Calculated properties

* PbBiSbTe (space group R3m), temperature: 300, bands: hse06, doping: 19: Boltzmann transport at a constant relaxation time (r2SCAN's bands fitted to HSE06's, with spin-orbit coupling) thermoelectric power from the band structure alone for 10¹⁹ holes/cm³ at 300 K 82 μV/K, hole conductivity effective mass at 300 K and a carrier concentration of 10¹⁹ cm⁻³ 0.09 m0, Fermi surface complexity factor at a hole concentration of 10¹⁹ cm⁻³ and 300 K 9.5, p-type PF_max (300 K, τ = 10 fs) 9.1 μW/(cm K²), maximum p-type power factor along the best axis at 300 K (τ = 10 fs) 13.0 μW/(cm K²), best-to-worst-axis S²σ ratio at 300 K, at the hole concentration that maximizes the best-axis S²σ 6.1
* YMn2H (space group C2/m), double counting: fixed, bands: r2scan, kelvin: 600, wavelength: 5000: r2SCAN+DMFT at 600 K with a fixed double counting PM-phase bandgap Eg in the DMFT calculation of optical spectra 0.0 eV, 5000 nm optical reflectivity within DMFT 81 %, DMFT-calculated linear absorption coefficient for 5000 nm light 23.4 per μm, ∫σ_DMFT(ω)dω/∫σ_band(ω)dω for ħω below 0.5 eV 76 %, α_sol (flat surface, DMFT) 41 %, visible light transmittance of a 10 nm metal film (DMFT) 29 %